First-principles data

With G0W0 with spin-orbit coupling, we obtain for triclinic Ac<sub>5</sub>Sb<sub>4</sub>F<sub>3</sub> in P-1, triclinic a calculated bandgap of 0.33 eV.
With r2SCAN, we obtain for tetragonal Ac<sub>5</sub>Si<sub>3</sub> in I4/mcm, tetragonal a calculated bandgap of 0.00 eV.
Calculations on tetragonal LuO<sub>2</sub>H in I4/m, tetragonal with r2SCAN yield a calculated bandgap of 3.43 eV.
With r2SCANh, we obtain for tetragonal HgMgAgTlS<sub>4</sub> in I-4, tetragonal a calculated bandgap of 1.13 eV.